(100)-oriented AsKNa2O4 surface (I-42m), film thickness 5.7 Å
functional: DFT (PBEsol)
surface energy γ: 0.46 J/m2

sudburyite (palladium antimonide), (11-20) surface, film thickness 8.1 Å
functional: PET-OMat-S (machine-learned potential)
surface energy γ: 0.61 J/m2